Simulation summary

Crystal & Case & Theory & Remark & Result \\
\hline
wurtzite Al0.67Sc0.33N with La on 8.33% of the cation sites & (0001) film at -3% biaxial strain, one quasi-random Al28Sc16La4N48 cell & r2SCAN+rVV10 & - & average Born effective charge of Al perpendicular to the c axis 2.65 e; mean Born dynamical charge of Al along [0001] or [001] (c axis) 2.73 e; average Born effective charge of Sc perpendicular to the c axis 3.11 e; mean Born dynamical charge of Sc along [0001] or [001] (c axis) 3.26 e; average Born effective charge of La perpendicular to the c axis 3.86 e; mean Born dynamical charge of La along [0001] or [001] (c axis) 3.92 e \\
B-substituted wurtzite Al0.67Sc0.33N (16.7% cation-site substitution) & (0001)-oriented film at 0% biaxial strain, single Al24Sc16B8N48 special quasirandom structure & r2SCAN+rVV10 & - & average Born effective charge of Al perpendicular to the c axis 2.64 e; mean Born dynamical charge of Al along [0001] or [001] (c axis) 2.80 e; average Born effective charge of Sc perpendicular to the c axis 3.17 e; mean Born dynamical charge of Sc along [0001] or [001] (c axis) 3.40 e; average Born effective charge of B perpendicular to the c axis 2.49 e; mean Born dynamical charge of B along [0001] or [001] (c axis) 2.20 e \\
wurtzite AlN with Sr on 4.17% of the cation sites and Si on 4.17% of the cation sites & stress-free, one quasi-random Al44Sr2Si2N48 cell & r2SCAN+rVV10 & - & average Born effective charge of Al perpendicular to the c axis 2.55 e; mean Born dynamical charge of Al along [0001] or [001] (c axis) 2.70 e; average Born effective charge of Sr perpendicular to the c axis 2.32 e; mean Born dynamical charge of Sr along [0001] or [001] (c axis) 2.32 e; average Born effective charge of Si perpendicular to the c axis 3.08 e; mean Born dynamical charge of Si along [0001] or [001] (c axis) 3.22 e \\
Al-doped monoclinic Hf0.5Zr0.5O2 (P21/c) with Al on 6.25% of cation sites and charge-compensating vacancies on 1.56% of O sites & coherent with the (001) plane of the polar phase at -3% biaxial strain, in its own most stable orientation, one SQS supercell (Hf15Zr15Al2O63) & r2SCAN+rVV10 & - & average transverse effective charge Z*_T of Al 3.35 e; average transverse effective charge Z*_T of Hf 5.13 e; average transverse effective charge Z*_T of Zr 5.23 e; average transverse effective charge Z*_T of O -2.57 e \\
polar orthorhombic (Pca21) ZrO2 with Al on 6.25% of the cation sites and compensating vacancies on 1.56% of the O sites & (001)-oriented film at +2% biaxial strain, single Zr30Al2O63 special quasirandom structure & r2SCAN+rVV10 & the polar phase is strongly distorted & average transverse effective charge Z*_T of Al 3.35 e; average transverse effective charge Z*_T of Zr 5.32 e; average transverse effective charge Z*_T of O -2.64 e \\
wurtzite AlN alloyed with Zn and Hf at 4.17% and 4.17% of the cation sites, respectively & zero pressure, one Al44Zn2Hf2N48 SQS & r2SCAN+rVV10 & - & average Born effective charge of Al perpendicular to the c axis 2.56 e; mean Born dynamical charge of Al along [0001] or [001] (c axis) 2.71 e; average Born effective charge of Zn perpendicular to the c axis 1.77 e; mean Born dynamical charge of Zn along [0001] or [001] (c axis) 1.86 e; average Born effective charge of Hf perpendicular to the c axis 3.40 e; mean Born dynamical charge of Hf along [0001] or [001] (c axis) 3.99 e \\
wurtzite AlN with Y on 33.3% of the cation sites & (0001) film at -2% biaxial strain, one quasi-random Al32Y16N48 cell & r2SCAN+rVV10 & - & average Born effective charge of Al perpendicular to the c axis 2.60 e; mean Born dynamical charge of Al along [0001] or [001] (c axis) 2.71 e; average Born effective charge of Y perpendicular to the c axis 3.24 e; mean Born dynamical charge of Y along [0001] or [001] (c axis) 3.32 e; average Born effective charge of N perpendicular to the c axis -2.81 e; mean Born dynamical charge of N along [0001] or [001] (c axis) -2.91 e \\
wurtzite AlN with Lu on 33.3% of the cation sites & (0001) film at -2% biaxial strain, one quasi-random Al32Lu16N48 cell & r2SCAN+rVV10 & - & average Born effective charge of Al perpendicular to the c axis 2.62 e; mean Born dynamical charge of Al along [0001] or [001] (c axis) 2.73 e; average Born effective charge of Lu perpendicular to the c axis 2.88 e; mean Born dynamical charge of Lu along [0001] or [001] (c axis) 3.05 e; average Born effective charge of N perpendicular to the c axis -2.71 e; mean Born dynamical charge of N along [0001] or [001] (c axis) -2.84 e \\
wurtzite AlN alloyed with Li and V at 4.17% and 4.17% of the cation sites, respectively & zero pressure, one Al44Li2V2N48 SQS & r2SCAN+rVV10 & - & average Born effective charge of Al perpendicular to the c axis 2.58 e; mean Born dynamical charge of Al along [0001] or [001] (c axis) 2.74 e; average Born effective charge of Li perpendicular to the c axis 0.91 e; mean Born dynamical charge of Li along [0001] or [001] (c axis) 1.03 e; average Born effective charge of V perpendicular to the c axis 2.96 e; mean Born dynamical charge of V along [0001] or [001] (c axis) 3.63 e \\
B-substituted wurtzite Al0.75Sc0.25N (8.33% cation-site substitution) & (0001)-oriented film at +2% biaxial strain, single Al32Sc12B4N48 special quasirandom structure & r2SCAN+rVV10 & - & average Born effective charge of Al perpendicular to the c axis 2.62 e; mean Born dynamical charge of Al along [0001] or [001] (c axis) 2.80 e; average Born effective charge of B perpendicular to the c axis 2.16 e; mean Born dynamical charge of B along [0001] or [001] (c axis) 2.63 e; average Born effective charge of Sc perpendicular to the c axis 3.02 e; mean Born dynamical charge of Sc along [0001] or [001] (c axis) 3.32 e \\
Nd-substituted wurtzite AlN (4.17% cation-site substitution) & zero pressure, one Al46Nd2N48 SQS & r2SCAN+rVV10 & - & average Born effective charge of Al perpendicular to the c axis 2.55 e; mean Born dynamical charge of Al along [0001] or [001] (c axis) 2.70 e; average Born effective charge of Nd perpendicular to the c axis 3.44 e; mean Born dynamical charge of Nd along [0001] or [001] (c axis) 3.51 e; average Born effective charge of N perpendicular to the c axis -2.59 e; mean Born dynamical charge of N along [0001] or [001] (c axis) -2.73 e \\
Sc-substituted wurtzite AlN (50% cation-site substitution) & (0001)-oriented film at -3% biaxial strain, single Al24Sc24N48 special quasirandom structure & r2SCAN+rVV10 & - & average Born effective charge of Al perpendicular to the c axis 2.68 e; mean Born dynamical charge of Al along [0001] or [001] (c axis) 2.79 e; average Born effective charge of Sc perpendicular to the c axis 3.05 e; mean Born dynamical charge of Sc along [0001] or [001] (c axis) 3.20 e; average Born effective charge of N perpendicular to the c axis -2.86 e; mean Born dynamical charge of N along [0001] or [001] (c axis) -2.99 e \\